Relaxed structures from a DFT study of the gas-phase reaction Zr(N(CH3)2)4 + Si(NH2)4 → Zr(N(CH3)2)3(NH2) + Si(NH2)3(N(CH3)2); second reactant: a molecular model of an amino group, surface modeled: silicon nitride

They can include metastable forms and fragments. Learned potentials proposed many of the starting structures.

A free molecule (6 C, 20 H, 4 N and 1 Zr atoms, singlet), relaxed in ωB97X-D3(BJ):
31
pbc="F F F"
Zr 0.505 -0.118 -0.08
C 1.012 1.471 2.277
H 1.588 1.858 1.411
H 0.416 2.323 2.662
H 1.75 1.193 3.055
N 0.179 0.355 1.875
C -0.61 -0.204 2.946
H -1.208 -1.051 2.575
H 0.022 -0.573 3.778
H -1.312 0.54 3.372
C -0.927 2.609 -0.804
H -1.873 2.707 -1.373
H -0.356 3.548 -0.957
H -1.186 2.541 0.265
N -0.172 1.445 -1.213
C 0.215 1.481 -2.609
H 0.846 2.361 -2.847
H -0.665 1.509 -3.282
H 0.802 0.583 -2.872
C -1.537 -2.057 -1.624
H -1.203 -2.823 -2.352
H -1.778 -1.139 -2.183
H -2.475 -2.429 -1.165
N -0.526 -1.781 -0.631
C -0.142 -2.94 0.154
H 0.278 -3.752 -0.472
H -0.994 -3.36 0.725
H 0.638 -2.668 0.892
N 2.52 -0.467 -0.439
H 3.306 0.025 -0.035
H 2.885 -1.188 -1.049
